Calculated properties

DFT (PBE) gives t-zirconium oxide (-1.5% biaxial strain in the (001) plane) a static dielectric constant of 55.5. In experiments on unstrained ZrO2 (tetragonal, P42/nmc), the static permittivity is 26 (ceramic, 298 K, at 100 kHz). DFT (PBE) predicts that zinc silicon nitride (ZnSiN₂) (P3m1, no. 156) (remark: doubtful) has a static dielectric constant of 11.1. DFT (PBEsol) gives B2 rubidium iodide a static dielectric constant of 8.1. When RbI (NaCl structure, Fm-3m) is measured, the static permittivity is 5 (350 K). DFT (PBEsol) gives Ge1 Pt1 Zr1 (F4̄3m, no. 216) a static dielectric constant of 20.7.